{"formula": "amorphous solid Rh80N20", "case": "quenched from the melt, no thermal motion", "xc": "LDA + Kubo-Greenwood on PBEsol geometries", "remark": "the same calculation in r2SCAN missed its lab check on glasses; some light atoms bonded to each other; a learned potential made the glass", "zero-temperature resistivity [uOhm cm]": 94.0}
{"formula": "Ta2N", "sg": "P-3m1", "case": "randomly distributed B_N substitutional defects, mean over directions with stationary atoms, defect-to-lattice-site ratio 3.0:100, or 9% of the nitrogen positions", "xc": "r2SCAN + Kubo-Greenwood on PBEsol geometries", "remark": "not checked against measurements; the extrapolation to zero broadening is over 20% unsure", "ρ_0 [uOhm cm]": 7.7, "concentration-normalised residual resistivity of the defects [μΩ cm per % of sites]": 2.5}